DFT (r2SCAN) predicts that the (0001) surface of Ca2Ni3 (R-3m) has a work function of 3.00 eV.
DFT (r2SCAN) predicts that B12V5(01-14) surface (R-3m) has a work function of 4.91 eV.
DFT (r2SCAN) predicts that the (01-12) surface of PdRhTe2 (P-3m1) has a work function of 4.78 eV.
DFT (r2SCAN) gives Ru3Si(110) surface (P4/mmm) a work function of 4.93 eV.
DFT (r2SCAN) predicts that the (103) surface of SrPd2As2 (P4/nmm) has a work function of 3.88 eV.
DFT (r2SCAN) gives AgPt3Sn4(10-11) surface (P-3m1) a work function of 4.48 eV.
DFT (r2SCAN) predicts that C4La3Rh(001) surface (C2/m) has a work function of 2.26 eV.
DFT (r2SCAN) gives GePRh(110) surface (Pmn21) a work function of 4.82 eV.